LDA (VWN) predicts that NiPd2Si4 (C2/m) (remark: doubtful: it includes the strain energy of another functional's geometry) has an excess enthalpy over a mechanical mixture of C2/m Pd3Si4 and C2/m Ni3Si4 of 3.057 meV/atom.